First-principles data

transition-state theory with Eckart tunneling on ωB97M-V//ωB97X-D3(BJ) predicts that the gas-phase reaction Hf(CH3O)(MeCp)2(CH3) + SiH3NHSiH3 → Hf(N(SiH3)2)(MeCp)2(CH3) + CH3OH (second reactant: a molecular model of an imide bridge; surface modeled: silicon nitride) (remark: not checked against measurements) has a base-10 logarithm of the limiting high-pressure rate constant k∞ in cm³ molecule⁻¹ s⁻¹ at 100 °C of -25.6, a base-10 logarithm of the limiting high-pressure rate constant k∞ in cm³ molecule⁻¹ s⁻¹ at 200 °C of -23.9, a base-10 logarithm of the limiting high-pressure rate constant k∞ in cm³ molecule⁻¹ s⁻¹ at 300 °C of -22.7 and a base-10 logarithm of the limiting high-pressure rate constant k∞ in cm³ molecule⁻¹ s⁻¹ at 400 °C of -21.9.
transition-state theory with Eckart tunneling on ωB97M-V//ωB97X-D3(BJ) gives the gas-phase reaction Ru(C2H5)Cp(CO) + Si(OH)(CH3)(OSiH3)2 → RuH(OSi(CH3)(OSiH3)2)(C2H5)Cp(CO) (second reactant: a molecular model of a silanol beside a methyl; surface modeled: a low-k organosilicate) (remark: not checked against measurements) a base-10 logarithm of the limiting high-pressure rate constant k∞ in cm³ molecule⁻¹ s⁻¹ at 100 °C of -27.9, a base-10 logarithm of the limiting high-pressure rate constant k∞ in cm³ molecule⁻¹ s⁻¹ at 200 °C of -25.7, a base-10 logarithm of the limiting high-pressure rate constant k∞ in cm³ molecule⁻¹ s⁻¹ at 300 °C of -24.2 and a base-10 logarithm of the limiting high-pressure rate constant k∞ in cm³ molecule⁻¹ s⁻¹ at 400 °C of -23.1.
transition-state theory with Eckart tunneling on PBE0-D3(BJ)//ωB97X-D3(BJ) predicts that the reaction SiH2Cl2(g) + Si2Cl6(g) → SiHCl2SiCl3(g) + SiHCl3(g) (remark: not checked against measurements) has a base-10 logarithm of the limiting high-pressure rate constant k∞ in cm³ molecule⁻¹ s⁻¹ at 100 °C of -50.9, a base-10 logarithm of the limiting high-pressure rate constant k∞ in cm³ molecule⁻¹ s⁻¹ at 200 °C of -43.4, a base-10 logarithm of the limiting high-pressure rate constant k∞ in cm³ molecule⁻¹ s⁻¹ at 300 °C of -38.4 and a base-10 logarithm of the limiting high-pressure rate constant k∞ in cm³ molecule⁻¹ s⁻¹ at 400 °C of -34.9.
transition-state theory with Eckart tunneling on ωB97M-V//ωB97X-D3(BJ) predicts that the gas-phase reaction HfI4 + HOSiH2OSiH2OH → Hf(OSiH2OSiH2OH)I3 + HI (second reactant: a molecular model of a pair of neighbouring silanols; surface modeled: silica) (remark: not checked against measurements; a proton relay through the neighboring OH wasn't searched, and can be far lower; another of the model's groups binds in the highest saddle, which may lie too low; overstated, as the saddle lies below the reactants) has a base-10 logarithm of the limiting high-pressure rate constant k∞ in cm³ molecule⁻¹ s⁻¹ at 100 °C of -9.7, a base-10 logarithm of the limiting high-pressure rate constant k∞ in cm³ molecule⁻¹ s⁻¹ at 200 °C of -10.1, a base-10 logarithm of the limiting high-pressure rate constant k∞ in cm³ molecule⁻¹ s⁻¹ at 300 °C of -11.0 and a base-10 logarithm of the limiting high-pressure rate constant k∞ in cm³ molecule⁻¹ s⁻¹ at 400 °C of -11.7.
transition-state theory with Eckart tunneling on ωB97M-V//ωB97X-D3(BJ) predicts that the gas-phase reaction MoO2Br2 + SiH3OSiOSiH3 → MoO2(SiBr(OSiH3)2)Br (second reactant: a molecular model of a twofold Si, which is a silylene; surface modeled: silica) (remark: not checked against measurements; in ωB97M-V at 300 °C it's limited by collisions, so only an upper bound; overstated, as the saddle lies below the reactants) has a base-10 logarithm of the limiting high-pressure rate constant k∞ in cm³ molecule⁻¹ s⁻¹ at 100 °C of -9.6, a base-10 logarithm of the limiting high-pressure rate constant k∞ in cm³ molecule⁻¹ s⁻¹ at 200 °C of -9.6, a base-10 logarithm of the limiting high-pressure rate constant k∞ in cm³ molecule⁻¹ s⁻¹ at 300 °C of -9.5 and a base-10 logarithm of the limiting high-pressure rate constant k∞ in cm³ molecule⁻¹ s⁻¹ at 400 °C of -9.5.
transition-state theory with Eckart tunneling on ωB97M-V//ωB97X-D3(BJ) gives the oxidative addition PtCl2(CO)2(g) + SiH2Cl2(g) → Pt(SiH2Cl)Cl3(CO)2(g) (remark: this method missed its lab check on rates; part of the path wasn't followed, so the barrier may be higher; may be far slower at low pressure) a base-10 logarithm of the limiting high-pressure rate constant k∞ in cm³ molecule⁻¹ s⁻¹ at 100 °C of -41.8, a base-10 logarithm of the limiting high-pressure rate constant k∞ in cm³ molecule⁻¹ s⁻¹ at 200 °C of -36.1, a base-10 logarithm of the limiting high-pressure rate constant k∞ in cm³ molecule⁻¹ s⁻¹ at 300 °C of -32.4 and a base-10 logarithm of the limiting high-pressure rate constant k∞ in cm³ molecule⁻¹ s⁻¹ at 400 °C of -29.8.
transition-state theory with Eckart tunneling on PBE0-D3(BJ)//ωB97X-D3(BJ) (ωB97X-V for some structures) predicts that the gas-phase reaction MoOCl4 + cyclo[CH2SiH2CH2SiH2] → MoO(CH2SiH2CH2SiH2Cl)Cl3 (second reactant: a molecular model of a carbosilane ring of two Si; surface modeled: a low-k organosilicate) (remark: not checked against measurements) has a base-10 logarithm of the limiting high-pressure rate constant k∞ in cm³ molecule⁻¹ s⁻¹ at 100 °C of -29.8, a base-10 logarithm of the limiting high-pressure rate constant k∞ in cm³ molecule⁻¹ s⁻¹ at 200 °C of -26.6, a base-10 logarithm of the limiting high-pressure rate constant k∞ in cm³ molecule⁻¹ s⁻¹ at 300 °C of -24.6 and a base-10 logarithm of the limiting high-pressure rate constant k∞ in cm³ molecule⁻¹ s⁻¹ at 400 °C of -23.1.
transition-state theory with Eckart tunneling on r2SCAN-D4//ωB97X-D3(BJ) gives the gas-phase reaction MoO2Br2 + cyclo[OSiH2OSiH2OSiH2] → MoO2(OSiH2OSiH2OSiH2Br)Br (second reactant: a molecular model of a siloxane ring of three Si; surface modeled: silica) (remark: not checked against measurements) a base-10 logarithm of the limiting high-pressure rate constant k∞ in cm³ molecule⁻¹ s⁻¹ at 100 °C of -28.1, a base-10 logarithm of the limiting high-pressure rate constant k∞ in cm³ molecule⁻¹ s⁻¹ at 200 °C of -25.4, a base-10 logarithm of the limiting high-pressure rate constant k∞ in cm³ molecule⁻¹ s⁻¹ at 300 °C of -23.5 and a base-10 logarithm of the limiting high-pressure rate constant k∞ in cm³ molecule⁻¹ s⁻¹ at 400 °C of -22.2.
transition-state theory with Eckart tunneling on ωB97M-V//ωB97X-D3(BJ) predicts that the gas-phase reaction Hf(CH3)2Cp2 + SiH(OSiH3)3 → Hf(Si(OSiH3)3)(CH3)2Cp + CpH (second reactant: a molecular model of a hydride; surface modeled: silica) (remark: not checked against measurements) has a base-10 logarithm of the limiting high-pressure rate constant k∞ in cm³ molecule⁻¹ s⁻¹ at 100 °C of -51.1, a base-10 logarithm of the limiting high-pressure rate constant k∞ in cm³ molecule⁻¹ s⁻¹ at 200 °C of -44.1, a base-10 logarithm of the limiting high-pressure rate constant k∞ in cm³ molecule⁻¹ s⁻¹ at 300 °C of -39.4 and a base-10 logarithm of the limiting high-pressure rate constant k∞ in cm³ molecule⁻¹ s⁻¹ at 400 °C of -36.2.
transition-state theory with Eckart tunneling on PBE0-D3(BJ)//ωB97X-D3(BJ) gives the gas-phase ligand exchange NiCp2 + AlH3 → NiHCp + AlH2Cp (remark: not checked against measurements; in ωB97M-V at 300 °C it's limited by the products' separation, so only an upper bound; overstated, as the saddle lies below the reactants) a base-10 logarithm of the limiting high-pressure rate constant k∞ in cm³ molecule⁻¹ s⁻¹ at 100 °C of -17.4, a base-10 logarithm of the limiting high-pressure rate constant k∞ in cm³ molecule⁻¹ s⁻¹ at 200 °C of -15.0, a base-10 logarithm of the limiting high-pressure rate constant k∞ in cm³ molecule⁻¹ s⁻¹ at 300 °C of -13.5 and a base-10 logarithm of the limiting high-pressure rate constant k∞ in cm³ molecule⁻¹ s⁻¹ at 400 °C of -12.7.
transition-state theory with Eckart tunneling on PBE0-D3(BJ)//ωB97X-D3(BJ) gives the gas-phase abstraction Ir(EtCp)(chd) + CH3 → Ir(cyclo[C(CHCH3)CHCHCHCH])(chd) + CH4 (chd: 1,3-cyclohexadiene) (remark: not checked against measurements) a base-10 logarithm of the limiting high-pressure rate constant k∞ in cm³ molecule⁻¹ s⁻¹ at 100 °C of -16.0, a base-10 logarithm of the limiting high-pressure rate constant k∞ in cm³ molecule⁻¹ s⁻¹ at 200 °C of -15.5, a base-10 logarithm of the limiting high-pressure rate constant k∞ in cm³ molecule⁻¹ s⁻¹ at 300 °C of -15.1 and a base-10 logarithm of the limiting high-pressure rate constant k∞ in cm³ molecule⁻¹ s⁻¹ at 400 °C of -14.8.
transition-state theory with Eckart tunneling on r2SCAN-D4//ωB97X-D3(BJ) predicts that the oxidative addition PtCl2(CO)2(g) + CH3OH(g) → PtH(CH3O)Cl2(CO)2(g) (remark: the same calculation in ωB97M-V missed its lab check on rates; may be far slower at low pressure) has a base-10 logarithm of the limiting high-pressure rate constant k∞ in cm³ molecule⁻¹ s⁻¹ at 100 °C of -47.0, a base-10 logarithm of the limiting high-pressure rate constant k∞ in cm³ molecule⁻¹ s⁻¹ at 200 °C of -40.2, a base-10 logarithm of the limiting high-pressure rate constant k∞ in cm³ molecule⁻¹ s⁻¹ at 300 °C of -35.7 and a base-10 logarithm of the limiting high-pressure rate constant k∞ in cm³ molecule⁻¹ s⁻¹ at 400 °C of -32.4.